DFT-r2SCAN gives Sc6CS5 (space group C2/m) a width of hyperbolic range of 0.00 eV and a mean interband ε2 from 800 to 2500 nm of 14. DFT-r2SCAN predicts that monoclinic Y<sub>5</sub>PuS<sub>6</sub> (space group C2/m) has a sizes of spin moments (with spin-orbit coupling, Pu) of 4.82 μB. r2SCAN+U gives monoclinic Cu<sub>3</sub>Mn<sub>3</sub>Te<sub>2</sub>O<sub>16</sub> (space group Cm) a states at the Fermi level of 0.13 per eV per atom. DFT-HSE06 predicts that orthorhombic Ca<sub>2</sub>NiSi (space group Amm2) has a computed band gap of 0.0 eV. r2SCAN+rVV10 shifted to the HSE06 gap predicts that triclinic C<sub>10</sub>H<sub>16</sub>N<sub>6</sub>O<sub>4</sub>S (space group P-1) has an onset of direct absorption at 1 per μm of 5.04 eV, a computed onset above band gap of 0.07 eV, an onset of direct absorption at 10 per μm of 5.15 eV, a direct absorption at 589 nm of 0.00 per μm and an efficiency of an ideal solar cell 0.5 μm thick by direct absorption of 0.0 %. DFT-HSE06 gives rhombohedral Eu<sub>3</sub>As<sub>2</sub>S<sub>8</sub> (space group R-3c) a computed least direct gap of 1.62 eV. r2SCAN+rVV10 predicts that Ba3PtS2 (space group Immm) has a mean Bader charge (Ba) of 1.41 e, a mean Bader charge (Pt) of -1.33 e and a mean Bader charge (S) of -1.45 e. DFT-r2SCAN gives Ca2Pt2AlSn3 (space group Cm) an elastic constant (C11) of 95.9 GPa, an elastic constant (C12) of 44.1 GPa, an elastic constant (C13) of 30.8 GPa, an elastic constant (C22) of 154 GPa, an elastic constant (C23) of 87.2 GPa and an elastic constant (C33) of 112 GPa.